First-principles data

| Crystal | Symmetry | Case | Theory | Remark | Result |
|---|---|---|---|---|---|
| GaInAsSb | P3m1, No. 156 | - | HSE | - | calculated E_gap 0.00 eV |
| NiCoZr2 | P21/m, No. 11 | - | DFT-LDA | - | electronic DOS in a window of about ±0.2 eV centered on the Fermi energy 0.846 states/eV per atom |
| Pt2Ge2TeS | P21 | - | HSE | - | calculated E_gap 0.62 eV |
| AlRbAsH | P3m1, No. 156 | - | PET-OMat-S (machine-learned potential) | - | G_VRH 20.01 GPa; Hill Young's modulus EH 49.61 GPa; C11 77.16 GPa; C12 21.56 GPa; C13 16.00 GPa; C33 40.21 GPa |
| MnCaF6 | R-3, No. 148 | -1.5% strain applied along the [0001] axis | TM | - | net magnetization 0.38 μB per atom |
| Cd2HgZnSe3S | Pmm2 | -1.2% biaxial strain in the (001) plane | DFT-LDA | - | strain-induced change in total energy 1.282 meV/atom; mean in-plane stress σ∥ (positive = tensile) -0.670 GPa |
| AgYLaSc | P4mm, No. 99 | - | WC | doubtful | average Fermi velocity 2.604 10⁵ m/s |
| TiRuNiAl | P4mm | - | TPSS | - | electronic DOS in a window of about ±0.2 eV centered on the Fermi energy 0.364 states/eV per atom; average Fermi velocity 3.773 10⁵ m/s |
| In3BPSb3 | R3m | on the lattice of In3BAsSb3 | PET-OMat-S (machine-learned potential) | without LO-TO splitting | highest optical phonon frequency at Γ 498 cm⁻¹ |
| NbCu2 | P6/mmm | - | MACE-MPA-0 (machine-learned potential) | - | heat of formation 0.03 eV atom⁻¹ |
| SrCaTi2O6 | Imm2 | - | GGA-PBEsol | without LO-TO splitting | highest optical phonon frequency at Γ 815 cm⁻¹ |
| Al4GaZn3Fe4 | Imm2, No. 44 | - | GGA-PBEsol | - | ρ 6.646 g cm⁻³; avg. NN distance rNN 2.417 Å; a 4.139 Å; unit-cell edge length b 8.274 Å; c-axis lattice parameter 8.714 Å; Ga–neighbour distance averaged over the 14 closest atoms 2.712 Å |
| Al3AgCu2 | P4/mmm, No. 123 | - | EAM (force field) | doubtful: it relaxed to a cell whose proportions differ from the given one's by over 8% | min. optical phonon freq. at Γ (imag. as negative) 67.17 cm⁻¹ |
| GaInScN3 | P3m1, No. 156 | pressurized to 6 GPa | PET-MAD-S 1.6 (machine-learned potential) | - | average lattice thermal conductivity at room temperature 8.168 W m⁻¹ K⁻¹; κL perpendicular to c at room temperature 8.301 W m⁻¹ K⁻¹; lattice thermal conductivity parallel to c (300 K) 7.903 W m⁻¹ K⁻¹; κl,avg (300 K, no isotope scattering) 8.190 W m⁻¹ K⁻¹ |
| Sc2ZnGa | Fm-3m | - | rVV10 | - | mean atomic volume 18.9 Å³ per atom |
| Zn2SSe | P-4m2, No. 115 | - | GGA-PBEsol | - | mean atomic volume 20.8 Å³ per atom |